Simulation summary

BEEF-vdW on rev-vdW-DF2 geometries run on clean Al(111) single-crystal surface, ordered monolayer of the phosphonic acid C12H27O3P (R-PO(OH)2 → RPO3* + H2, R = dodecyl) (remark: not checked against measurements; a thicker slab binds a little more weakly; a small difference, which magnifies errors; at one density or more, the molecules pull a cation off the surface, and may etch it) finished: energy change per molecule added on taking the packing density from 4.15 to 4.84 per nm² (negative if energy is released) = -8.0 eV
optB88-vdW on rev-vdW-DF2 geometries run on hydroxylated wurtzite ZnO(0001), with 5.6 bridging OH per nm², ordered monolayer of the aminosilane C12H29NSi (O-H* + R-SiMe2(NMe2) → O-SiMe2R* + HNMe2, R = octyl) (remark: not checked against measurements; the polar slab has an unscreened field; a small difference, which magnifies errors) finished: energy change per molecule added on taking the packing density from 2.22 to 2.77 per nm² (negative if energy is released) = -1.8 eV
r²SCAN+rVV10 on rev-vdW-DF2 geometries run on clean Cu(110) single-crystal surface, ordered monolayer of the thiol C10H5F17S (R-SH → RS* + ½ H2, R = 1H,1H,2H,2H-perfluorodecyl) (remark: not checked against measurements; without the metal adatoms that real thiolates bind; a thicker slab binds a little more weakly; a small difference, which magnifies errors) finished: energy change per molecule added on taking the packing density from 2.79 to 3.19 per nm² (negative if energy is released) = -2.1 eV, energy change per molecule added on taking the packing density from 3.19 to 3.72 per nm² (negative if energy is released) = -1.9 eV
rev-vdW-DF2 run on bare tetragonal SrTiO3(001), TiO2-ended, ordered monolayer of C6H6O (R-OH → RO* + H*, R = phenyl, H* on a surface anion) (remark: not checked against measurements; a small difference, which magnifies errors) finished: energy change per molecule added on taking the packing density from 2.20 to 3.30 per nm² (negative if energy is released) = -1.4 eV, energy change per molecule added on taking the packing density from 3.30 to 4.95 per nm² (negative if energy is released) = -1.4 eV
BEEF-vdW on rev-vdW-DF2 geometries run on uncoated TiN(100) substrate, ordered monolayer of the thiol C11H22S (R-SH → RS* + ½ H2, R = undec-10-enyl) (remark: not checked against measurements; a small difference, which magnifies errors) finished: energy change per molecule added on taking the packing density from 3.20 to 3.74 per nm² (negative if energy is released) = 0.4 eV, energy change per molecule added on taking the packing density from 3.74 to 4.48 per nm² (negative if energy is released) = -3.0 eV
rev-vdW-DF2 run on uncoated GaN(101̄0) substrate, ordered monolayer of the phosphonic acid C4H11O3P (R-PO(OH)2 → RPO3H* + H*, R = butyl, H* on a surface anion) (remark: not checked against measurements; a small difference, which magnifies errors; at one density or more, protons moved, so the layer isn't quite the equation's product) finished: energy change per molecule added on taking the packing density from 2.43 to 3.04 per nm² (negative if energy is released) = -5.7 eV, energy change per molecule added on taking the packing density from 3.04 to 4.06 per nm² (negative if energy is released) = -1.9 eV
optB88-vdW on rev-vdW-DF2 geometries run on bare rutile SnO2(110), ordered monolayer of the phosphonic acid C4H11O3P (R-PO(OH)2 → RPO3H* + H*, R = butyl, H* on a surface anion) (remark: not checked against measurements; sensitive to the slab's thickness; a small difference, which magnifies errors; at one density or more, not every molecule is bonded to the surface; at one density or more, protons moved, so the layer isn't quite the equation's product; at one density or more, a proton has passed between the heads, so the equation gives their average form) finished: energy change per molecule added on taking the packing density from 3.11 to 4.66 per nm² (negative if energy is released) = -1.7 eV
rev-vdW-DF2 run on clean Ni(111) single-crystal surface, ordered monolayer of the carboxylic acid C9H18O2 (R-COOH → RCOO* + ½ H2, R = octyl) (remark: not checked against measurements; a small difference, which magnifies errors) finished: energy change per molecule added on taking the packing density from 3.85 to 4.81 per nm² (negative if energy is released) = -1.5 eV, energy change per molecule added on taking the packing density from 4.81 to 5.50 per nm² (negative if energy is released) = -0.9 eV
BEEF-vdW on rev-vdW-DF2 geometries run on uncoated AlN(101̄0) substrate, ordered monolayer of the carboxylic acid C7H6O2 (R-COOH → RCOO* + H*, R = phenyl, H* on a surface anion) (remark: not checked against measurements; a small difference, which magnifies errors) finished: energy change per molecule added on taking the packing density from 2.59 to 3.24 per nm² (negative if energy is released) = -4.7 eV, energy change per molecule added on taking the packing density from 3.24 to 4.32 per nm² (negative if energy is released) = -2.6 eV
BEEF-vdW on rev-vdW-DF2 geometries run on clean Ir(111) single-crystal surface, ordered monolayer of the phosphonic acid C7H9O3P (R-PO(OH)2 → RPO3H* + ½ H2, R = benzyl) (remark: not checked against measurements; a thicker slab probably binds a little more strongly; a small difference, which magnifies errors) finished: energy change per molecule added on taking the packing density from 3.93 to 4.49 per nm² (negative if energy is released) = 1.1 eV, energy change per molecule added on taking the packing density from 4.49 to 5.24 per nm² (negative if energy is released) = 1.0 eV
optB88-vdW on rev-vdW-DF2 geometries run on bare Pd(111), ordered monolayer of the phosphonic acid C8H19O3P (R-PO(OH)2 → RPO3H* + ½ H2, R = octyl) (remark: not checked against measurements; r2SCAN+rVV10's magnetism here may be an artefact; a small difference, which magnifies errors) finished: energy change per molecule added on taking the packing density from 4.36 to 5.09 per nm² (negative if energy is released) = -1.2 eV
optB88-vdW on rev-vdW-DF2 geometries run on clean Rh(111) single-crystal surface, ordered monolayer of the amine C8H19N (R-NH2 → RNH2*, R = octyl) (remark: not checked against measurements; a small difference, which magnifies errors) finished: energy change per molecule added on taking the packing density from 4.02 to 4.60 per nm² (negative if energy is released) = -1.0 eV, energy change per molecule added on taking the packing density from 4.60 to 5.36 per nm² (negative if energy is released) = -1.4 eV
optB88-vdW on rev-vdW-DF2 geometries run on bare Ta(110), ordered monolayer of the alcohol C18H38O (R-OH → RO* + ½ H2, R = octadecyl) (remark: not checked against measurements; a small difference, which magnifies errors) finished: energy change per molecule added on taking the packing density from 3.72 to 4.35 per nm² (negative if energy is released) = -3.7 eV, energy change per molecule added on taking the packing density from 4.35 to 5.21 per nm² (negative if energy is released) = -4.3 eV
BEEF-vdW on rev-vdW-DF2 geometries run on uncoated RuAl(110) substrate, ordered monolayer of the carboxylic acid C12H25NO2 (R-COOH → RCOO* + ½ H2, R = 11-aminoundecyl) (remark: not checked against measurements; r2SCAN+rVV10's magnetism here may be an artefact; a small difference, which magnifies errors) finished: energy change per molecule added on taking the packing density from 3.19 to 3.99 per nm² (negative if energy is released) = -2.7 eV, energy change per molecule added on taking the packing density from 3.99 to 5.32 per nm² (negative if energy is released) = -1.3 eV
BEEF-vdW on rev-vdW-DF2 geometries run on clean Nb(110) single-crystal surface, ordered monolayer of the amine C4H11N (R-NH2 → RNH2*, R = butyl) (remark: not checked against measurements; a small difference, which magnifies errors) finished: energy change per molecule added on taking the packing density from 3.72 to 4.34 per nm² (negative if energy is released) = -1.3 eV, energy change per molecule added on taking the packing density from 4.34 to 5.21 per nm² (negative if energy is released) = 0.1 eV
rev-vdW-DF2 run on uncoated MgO(100) substrate, ordered monolayer of the sulfonic acid C12H26O3S (R-SO3H → RSO3* + H*, R = dodecyl, H* on a surface anion) (remark: not checked against measurements; a small difference, which magnifies errors) finished: energy change per molecule added on taking the packing density from 3.25 to 3.79 per nm² (negative if energy is released) = -1.1 eV, energy change per molecule added on taking the packing density from 3.79 to 4.55 per nm² (negative if energy is released) = -4.2 eV